compound	system	theory	remark	result
amorphous SiO2 with 4.1 OH per nm²	reaction O-H* + (O)2SiCl2* → (O)3SiCl* + HCl (later ligand exchange; following O-H* + SiCl4 → O-SiCl3* + HCl and then O-H* + O-SiCl3* → (O)2SiCl2* + HCl; the grafted Si is bonded to two O of the surface), 1.45 nm² cell	r²SCAN+rVV10	one patch of a glass that a learned potential made	transition-state Bader charge of the reacting O atom -1.56 e; transition-state Bader charge of the reacting H atom 0.61 e; transition-state Bader charge of the reacting Si atom 3.21 e; transition-state Bader charge of the reacting Cl atom -0.66 e
amorphous Al2O3 surface bearing 7.2 OH groups per nm²	reaction O-H* + SiMe2(nOct)(NMe2) → O-SiMe2(nOct)* + HNMe2 (SiMe2(nOct)(NMe2) = (dimethylamino)dimethyl(octyl)silane), 2.22 nm² cell	r²SCAN+rVV10	one patch of a glass that a learned potential made; the slab has a lower form	transition-state Bader charge of the reacting O atom -1.70 e; transition-state Bader charge of the reacting H atom 0.48 e; transition-state Bader charge of the reacting Si atom 2.99 e; transition-state Bader charge of the reacting N atom -1.21 e